compound, symmetry, case, method, remark, result
Pd4Ag3Au, R-3m, -, EAM (force field), -, C44 34.85 GPa; maximum zone-centre vibrational frequency of the computational cell 207.8 cm^-1; ΔE_mix vs. R-3m PdAg and R-3m PdAu -1.931 meV per atom; Poisson's ratio (Hill) 0.383; longitudinal sound speed in the polycrystalline material 4.097 km s⁻¹; transverse elastic wave velocity in the polycrystal 1.787 km s⁻¹
tungsten mononitride, P6_3mc, -, SG4, -, mean density of states in a window of roughly ±0.4 eV centred on EF 0.397 states/eV per atom
CaGaGeH, P3m1, -, SevenNet-l3i5 (machine-learned potential), -, formation energy per atom -0.42 eV/atom
ordered Mg0.6Hg0.4O, R-3m, -, PET-OMat-S (machine-learned potential), -, V/N 11.7 Å3/atom
TaCu2Al, P4mm, -, DFT (PBEsol), -, bulk resistivity at room temperature 13.3 uOhm cm
HfScCu, P4/nmm, on the lattice of HfTiCu, r2SCAN meta-GGA, doubtful: two programs disagree under PBEsol, mean density of states in a window of roughly ±0.2 eV centred on EF 0.618 states/eV per atom; largest local magnetic moment (spin contribution) 0.434 μB; ħω_p (directional average) 3.454 eV; in-plane Drude plasma frequency 3.829 eV; c-axis unscreened plasma energy 2.546 eV; directionally averaged resistivity–mean free path product 17.55 10⁻¹⁶ Ω m²
ordered Ge0.5Si2.5C, Pmm2, +1.2% uniaxial strain along [100], r²SCAN+SOC, -, E_strained − E_unstrained 1.475 meV per atom; applied uniaxial stress (σ > 0 for tension) 2.644 GPa
CsRb2Ir3S6, Cm, -1% biaxial strain in the (001) plane, HSE06 hybrid DFT, without LO-TO splitting, ω_max(Γ) 379 cm^-1